Computed values

| formula | space group | system | method | result |
|---|---|---|---|---|
| Zr4FeNi | I422 | Cu replacing Ni, 1 out of 4 | r2SCAN+rVV10 | average DOS within approximately ±0.4 eV of the Fermi level 1.084 states/eV per atom |
| Ca5Zn2Al | Fmmm | neutral Zn antisite on the Al site, 32-atom host supercell | optB88-vdW | average DOS within approximately ±0.4 eV of the Fermi level 0.896 states/eV per atom |
| γ-titanium aluminide | - | Pb replacing Ti, 1 out of 16 | AM05 | average DOS within approximately ±0.4 eV of the Fermi level 0.837 states/eV per atom |
| Hf3Ti5N8 | R-3m | - | WC | average DOS within approximately ±0.4 eV of the Fermi level 0.386 states/eV per atom |
| ZrPdAg | P63/mmc | neutral Pd antisite on the Zr site, 36-atom host supercell | r2SCAN+SOC | average DOS within approximately ±0.4 eV of the Fermi level 0.658 states/eV per atom |
| Mg2Ni3As | R-3m | Mn replacing Ni, 1 out of 12 | PBEsol+SOC | average DOS within approximately ±0.4 eV of the Fermi level 0.514 states/eV per atom; M_tot per cell 2.551 μ_B; largest on-site spin moment 2.737 μ_B; maximum absolute site-resolved orbital moment m_orb 0.019 μ_B |
| In2GaAl2As5 | C2/m | - | LDA | average DOS within approximately ±0.4 eV of the Fermi level 0.466 states/eV per atom |
| ZrNb3CN3 | P3m1 | O replacing N (site 1 of 3), 1 out of 12 | r²SCAN | average DOS within approximately ±0.4 eV of the Fermi level 0.357 states/eV per atom |
| Hf2Ta2Se7Te | Pm | Bi replacing Se (site 5 of 7), 1 out of 14 | r²SCAN | average DOS within approximately ±0.4 eV of the Fermi level 0.421 states/eV per atom |
| Mg3Sc6O | R-3m | neutral Mg-on-Sc antisite (site 1 of 2), 40-atom cell | r2SCAN+rVV10 | average DOS within approximately ±0.4 eV of the Fermi level 1.194 states/eV per atom |
| Ti4Ta4W3 | C2/m | - | GGA-PBEsol | average DOS within approximately ±0.4 eV of the Fermi level 1.137 states/eV per atom; shear modulus (VRH average) 68.66 GPa; isotropic Young's modulus in the Voigt–Reuss–Hill (VRH) scheme 184.2 GPa; Poisson's ratio from the Hill-averaged bulk and shear moduli 0.342; longitudinal wave speed cL in a polycrystal 4.621 km s⁻¹; transverse acoustic velocity vT in polycrystalline form 2.266 km s⁻¹ |
| Ca3Sc3ZnS8 | R-3m | N replacing S (6-fold site), 1 out of 16 | r2SCAN+SOC | average DOS within approximately ±0.4 eV of the Fermi level 0.158 states/eV per atom |
| YbPt3 | Pm-3m | - | HSE06 | average DOS within approximately ±0.4 eV of the Fermi level 2.889 states/eV per atom |
| MnB | I41/amd | - | SCAN+rVV10 | average DOS within approximately ±0.4 eV of the Fermi level 0.367 states/eV per atom; near-EF spin polarization 9.66 %; largest on-site spin moment 2.281 μ_B |
| W3VS7Te | P3m1 | - | LDA | average DOS within approximately ±0.4 eV of the Fermi level 0.219 states/eV per atom; near-EF spin polarization -15.61 %; largest on-site spin moment 0.593 μ_B |
| FePd2O6 | - | free-standing 2D crystal | TM | average DOS within approximately ±0.4 eV of the Fermi level 0.314 states/eV per atom; near-EF spin polarization -97.13 %; largest on-site spin moment 1.783 μ_B |